First-principles data

Pb2FeHgO4 (space group P4/mmm) / PBEsol+U / electronic DOS in a window of about ±0.2 eV centered on the Fermi energy 0.066 states/eV per atom / spin polarisation near the Fermi level 94.44 % / highest spin moment of any atom 3.637 μB